DFT results

Q: What does HSE06 give for interstitial H at the interface between SiO2 and Si0.75Ge0.25(110) strained to the Si lattice (0.1 Å into the Si0.75Ge0.25 from interface 2, bonded to 1 O at charge +1, bonded to 1 Si at charge -1) (remark: one site in one model; its depth differs with its charge; this method missed its lab check; includes rebonding)?
A: The mass-weighted distortion ΔQ (+1/-1) is 12.6 amu^½ Å.

Task: estimate the transition-state theory on optB88-vdW//r²SCAN+rVV10 result for the reaction Hf(NMe2)4 → Hf(NMe2)3* + NMe2* (Hf(NMe2)4 = tetrakis(dimethylamido)hafnium) at a full inhibitor layer of CF3COOH (bound by CF3COOH → C2O2F3* + ½ H2; 6.3 per nm²) on pristine Ru(0001) (at a gas pressure of 10 Pa, in a 1.57 nm² simulation cell) (remark: not checked against measurements; from a constrained structure, not a true saddle; its electronic state is in doubt; the adsorbed precursor is ionized, so this holds only at about one per cell; the inhibitors move aside, over an unknown barrier; with estimated vibrations).
Answer: log k (base 10, k in s⁻¹) for the surface reaction from the adsorbed state at 250 °C -51.7

Q: What does ωB97X-D3(BJ) give for gaseous ZnEt2(AsH3)⁺ (doublet, cation of: (arsine)diethylzinc)?
A: The ZPVE is 4.156 eV.

Task: estimate the r²SCAN with HSE06 band edges result for niobium on the carbon site (NbC) in 4H-silicon carbide (Wyckoff 2a site, 4-fold coordinated by Si, mean neighbour distance 1.89 Å) (remark: a further charge may be stable).
Answer: upper limit of the stable charge-state range 3 e and lowest value of q among the stable charge states -1 e

Task: estimate the PBEsol on HSE06 geometries result for interstitial hydrogen (H(i)) in beta-silicon nitride [P63/m] (charge 0, spin 1/2, about C3h symmetry, nucleus: Si with 4 N at 1.73 to 1.74 Å, 2.68 Å from the atom with the most spin, mean of 3 alike) (remark: this charge is never the stable one).
Answer: spin-up minus spin-down electron count in the atom's Voronoi cell 0.000 electrons

Q: What does r²SCAN give for Zr at the Cu(111)/TiN(111) coincidence interface with N-terminated TiN (substitutional at the most loosely packed Cu site, 0.66 nm² per solute, 4:3 supercell matching, rotation 30°, in-plane strain in TiN of -2.4% and -2.4%) (remark: not checked against measurements; an idealized interface, with no sites tried inside the TiN; the two sides sheared, so it depends on the coverage)?
A: The segregation energy relative to a substitutional site in bulk Cu (negative = favorable segregation) is 0.04 eV.

Q: What does r²SCAN give for interstitial phosphorus (P(i)) in MgO (magnesium oxide) [Fm-3m] (remark: the guest may have taken a host atom's site; this charge state isn't settled)?
A: The Bader charge of the P atom in charge state -3 is -2.36 e.

Q: What does B3LYP-D4/C-PCM with no outer waters give for the aqueous species AgCl3²⁻ (trigonal planar, singlet)?
A: The zero-point energy (ZPE) is 4.1 kJ/mol, the harmonic wavenumber of the symmetric Ag–ligand stretch is 191 cm^-1 and the CN_Ag is 3.

Q: What does BEEF-vdW on rescaled rev-vdW-DF2 geometries give for subsurface interstitial F under the Ni/Si-terminated NiSi(111) surface (axes b < a < c, 1.3 F atoms/nm², most stable site up to 2.15 Å deep) (remark: the same calculation in rev-vdW-DF2 missed its lab check on pure metals; a host atom moved far off its site; metastable, as a structure with a displaced host atom lies lower)?
A: The energy of absorption per F atom from HF gas, releasing ½ H2 gas (negative for exothermic uptake) is 1.76 eV and the energy relative to the F adatom is 3.56 eV.

Task: estimate the HSE06 result for a regular Al-O bond near the interface of Al2O3 on Al0.25Ga0.75N(0001) (1.6 Å into the amorphous Al2O3 from interface 1, the Ga face, (0001), of Al0.25Ga0.75N against Al2O3, total charge 0, reaction: among the atoms of Al-O + H2O, a step that breaks Ga-O, O-Al, O-Al, Al-O and O-H and forms Ga-O, Al-O, O-H, O-Al, Al-O, Al-O and Al-O) (remark: one path at one site in one model; a more direct path may be much lower; not checked against measurements).
Answer: ΔE_TS vs. neutral site + H2O(g) 2.19 eV

Task: estimate the B3LYP-D4/C-PCM with no outer waters result for aqueous [MnF5]²⁻ (square pyramidal, quintet).
Answer: minimum Mn–F bond length 1.864 angstrom and longest Mn–F bond distance 2.016 angstrom

Task: estimate the optB88-vdW//r²SCAN+rVV10 result for the reaction OH* + BuCCH → C6H9* + H2O (BuCCH = 1-hexyne) on methylated a-SiO2 slab modeling SiOCH, bearing 2.8 Si-CH3 groups and 1.4 OH groups per nm² (1.45 nm² supercell) (remark: not checked against measurements; one patch of a glass that a learned potential made; the slab may have a lower form).
Answer: reaction energy with the products still adsorbed, referenced to the separated reactants -0.17 eV, reaction energy from the separated reactants to the separated products 0.08 eV and gaseous product desorption energy 0.24 eV

Q: What does GGA-PBEsol give for chlorine substituting for aluminum in Al2Pt [No. 225] (remark: not checked against measurements)?
A: The formation energy above that of the most favorable Cl site, at the Pt-rich extreme where the formation energy of a native defect falls to zero is 0.94 eV, the formation energy above that of the most favorable Cl site, at the Al-rich extreme where the formation energy of a native defect falls to zero is 2.73 eV and the formation energy relative to the most stable Cl site, at the midpoint of the chemical potential range is 1.84 eV.

Task: estimate the GGA-PBEsol result for the anatase modification of TiO2 ((001) film clamped to the lattice of CaRuO3, space group I41/amd, the ideal anatase cell's axes a ≤ b, single domain at 0 K and fixed strain) (remark: the same calculation in r2SCAN+rVV10 missed its lab check).
Answer: avg. static dielectric constant κ 66.7, out-of-plane static κ 29.1, static relative permittivity along the a axis 85.5, static relative permittivity along the b axis 85.5 and c-axis static dielectric constant 29.1

Q: What does r²SCAN+rVV10 give for one Ru atom on free-standing pristine monolayer GaSe (at its deepest site)?
A: The out-of-plane distance from the center plane of the sheet is 0.00 angstrom, the electrons lost by Ru according to Bader charge analysis is -0.54 e, the Hirshfeld magnetic moment of Ru is 0.00 μB, the net spin moment is 0 μB, the shortest ruthenium–gallium distance is 2.48 angstrom and the shortest ruthenium–selenium distance is 2.67 angstrom.

Task: estimate the transition-state theory on r²SCAN+rVV10 result for the reaction O-[C6H11]* + MoO2Cl2 → O-MoO2Cl* + [C6H11]Cl at a full inhibitor layer of 3-hexyne (bound by hexyne + H* → C6H11*; 2.7 per nm²), less one molecule per cell, on amorphous MoO3 with 4.1 OH per nm² (a model of molybdenum's native oxide) (1.46 nm² cell, gas at 10 Pa) (remark: not checked against measurements; an unconfirmed saddle; one patch of a glass that a learned potential made; with estimated vibrations).
Answer: common logarithm of the net per-site reaction rate in s⁻¹ at 250 °C, competition from other reactions ignored -13.9, common logarithm of the net per-site reaction rate in s⁻¹ at 400 °C, competition from other reactions ignored -11.0 and common logarithm of the net per-site reaction rate in s⁻¹ at 550 °C, competition from other reactions ignored -9.2

Task: estimate the PBE0-D3(BJ)//ωB97X-D3(BJ) result for the gas-phase silylation MoF6 + Si2H6 → Mo(SiH3)F5 + SiH3F (remark: not checked against measurements).
Answer: enthalpy of activation at 298 K (singlet pathway, from separated reactants) 160.0 kJ/mol

Q: What does HSE06 on r²SCAN+rVV10 geometries give for antipolar Pbca HfO2 co-doped with 12.5% Y and 6.25% Si on the cation sublattice and charge-compensated by 3.12% vacancies on the O sublattice (stress-free, Hf26Y4Si2O62 SQS supercell, one configuration) (remark: not checked against measurements; the polar phase is strongly distorted)?
A: The energy relative to the polar orthorhombic Pca2_1 phase is 8.7 meV per formula unit.

Task: estimate the rev-vdW-DF2 result for CoCl on the (0001) surface of cobalt.
Answer: shortest Co-Co bond length at the adsorbate/surface interface 2.27 angstrom and adsorbate Co–Cl bond length 2.09 angstrom

Q: What does GGA-PBEsol give for the titanium impurity at a Σ13 (510)/[001] symmetric tilt grain boundary in face-centered cubic copper (substitutional (Cu replaced), solute loading 1.02 atoms per nm²) (remark: the functionals differ on the solute's moment)?
A: The moment on the Ti solute atom is 0.00 μB.

Q: What does HSE06 (relaxed in HSE06) give for a single O2 molecule in an interstitial position in amorphous InGaZnO4 cooled from the melt at 3 K/ps (at a site beside a void where it rests at charge 0 as a triplet O2 molecule, with O bonded to Zn at 2.25 Å, and O bonded to In at 2.52 Å) (remark: a learned potential made the glass; not checked against measurements, and a related check on crystals missed; one site in one model)?
A: The (0/-2) thermodynamic transition level below the conduction band edge is 0.74 eV, the (0/-1) thermodynamic transition level below the conduction band edge is 0.99 eV and the (-1/-2) thermodynamic transition level below the conduction band edge is 0.49 eV.

Task: estimate the HSE06 result for Sn on Hf's site next to a vacancy of O in monoclinic HfO2 [P21/c] (charge +1, spin 1/2, on the O site with 3 Hf at a mean 2.08 Å, about C1 symmetry, nucleus: O with 4 Hf at 2.10 to 2.34 Å, 4.15 Å from the atom with the most spin) (remark: this charge is never the stable one).
Answer: N_p↑ − N_p↓ in the atom's PAW sphere 0.010 electrons

Task: estimate the optB88-vdW//rev-vdW-DF2 result for CHCC* → CH* + C2* on Si-terminated IrSi(011) (lattice parameters b < a < c) (remark: not checked against measurements).
Answer: energy change of the surface reaction, each species adsorbed on its own 0.82 eV

Task: estimate the transition-state theory on CCSD(T)//PBE0-D3(BJ) result for the gas-phase reaction SiH3(iBu) → SiH4 + Me2C=CH2 (remark: not checked against measurements).
Answer: lg(k∞/s⁻¹) at T = 200 °C -21.4, lg(k∞/s⁻¹) at T = 300 °C -15.5 and lg(k∞/s⁻¹) at T = 400 °C -11.3